Simulation summary

formula; symmetry; case; functional; result; experiment
HfSc2Se4; Cmmm; -; r2SCAN; computed band gap 0.0 eV; -
PbSeS; Pmn21; -; WC; highest zone-centre vibration of the computed cell 363.1 cm⁻¹; -
PtTe2; P-3m1; -2.4% biaxial strain in the (0001) plane; r2SCAN; "lattice constant a 3.949 Å; mean distance to the nearest neighbour 2.683 Å; shortest distance from Pt to its first shell of neighbours 2.683 Å; longest distance from Pt to its first shell of neighbours 2.683 Å"; unstrained PtTe2 (CdI2 type, P-3m1): a = 4.02 Å
WN; P-62m; -; SOGGA; density of states within about 0.2 eV of the Fermi level 0.799 states/eV per atom; -
Al2Lu3Y3O2; Fmmm; -; PBEsol; "density of states within about 0.4 eV of the Fermi level 0.562 states/eV per atom; shear modulus (Hill average) 56.77 GPa; Young's modulus (Hill average) 141.6 GPa; highest zone-centre vibration of the computed cell 442.3 cm⁻¹; Poisson's ratio (Hill average) 0.247; longitudinal speed of sound in a polycrystal 4.771 km/s"; -
BaAgSi3; I4mm; -; mBEEF; formation energy -0.1 eV/atom; -
SnIn2ZnN4; I-4; -; PBEsol; bulk modulus 143 GPa; -
Al2ScPd2; C2/m; -; HSE06; formation energy -0.9 eV/atom; -
B6NP5; Pmm2; -; r2SCAN+D3(BJ)-ATM; formation energy -0.4 eV/atom; -
Ga2AuCu3Ca4; Cm; -; HSE06; volume 22 Å³/atom; -
Mo2Hf2C3N; Pmmm; -; r2SCAN; volume 11 Å³/atom; -
ScCa2O3Cl; P4/nmm; on the lattice of Sr2ScO3Cl; PBEsol; "lowest optical phonon at the zone centre (negative if imaginary) -125.5 cm⁻¹; mean electronic relative permittivity 3.801; long-wavelength refractive index (mean over directions) 1.950; birefringence (extraordinary less ordinary index) -0.040"; -
Cd3As2O8; P-1; -; r2SCAN; formation energy -1.4 eV/atom; Cd3As2O8 (phase not stated): formation enthalpy = -1934.3 kJ/mol (298.15 K)
CuTiB; Cmcm; -0.75% biaxial strain in the (001) plane; r2SCAN; "lattice constant a 3.228 Å; lattice constant b 13.14 Å; lattice constant c 3.020 Å; density 6.338 g/cm³; mean distance to the nearest neighbour 2.107 Å; shortest distance from B to its first shell of neighbours 1.756 Å"; -
TiZrSe4; P2/m; -3% uniaxial strain along [010], other dimensions held; r2SCAN+D3(BJ); "density of states within about 0.2 eV of the Fermi level 0.129 states/eV per atom; energy relative to the unstrained cell 8.291 meV/atom; uniaxial stress, positive in tension -3.763 GPa"; -
IrTaSi; F-43m; -; DD-RSH-CAM; computed smallest direct gap 1.944 eV; -